Simulation summary

formula, space group, case, theory, remark, surface formation energy [J m⁻²]
(0001)-oriented MoRu2 surface, P63/mmc, 6.5 Å slab, HSEsol, doubtful: it includes the strain energy of another functional's geometry, 2.45
(110)-oriented CsAgS3 surface, C2/c, 10.3 Å slab, r2SCAN+D3(BJ), doubtful: a label or description may not fit the structure that was computed, 0.31
(110)-oriented orthorhombic BaVS3 surface, -, 17.2 Å slab, GGA-PBEsol, -, 0.34
(100)-oriented LaRuCoB2 surface, I-4m2, 9.4 Å slab, HSE, doubtful: it includes the strain energy of another functional's geometry, 2.32